Calculated properties

[r²SCAN] Mg2Pd4InSb (R-3m): reflectance (450 nm) = 38 %, reflectance (550 nm) = 32 %, reflectance (633 nm) = 61 %, reflectance (650 nm) = 66 %
[r²SCAN] Ag3 Ga4 La2 Zn1 (P4̄m2): reflectance (450 nm) = 47 %, reflectance (550 nm) = 54 %, reflectance (633 nm) = 57 %, reflectance (650 nm) = 57 %